compound, symmetry, case, functional, remark, "change in work of separation per Cu solute atom vs. the undoped crystal, without surface relaxation [eV]", "ideal cleavage strength (rigid separation, estimated at the opening where the r2SCAN stress peaks) [GPa]", "relative change in peak traction compared with the pure crystal, estimated at the r2SCAN peak opening [%]"
MoSi2, I4/mmm, "cleavage through a sheet of Cu on Mo sites in the (001) plane, C11b structure, 2.44 Cu per nm² or 1 per 4 primitive cells of the plane, neutral cell, cut between atomic planes 1.33 Å apart, with Si outermost on both sides", r2SCAN+rVV10 on r2SCAN geometries, not checked against measurements, -2.12, 31.8, -12.4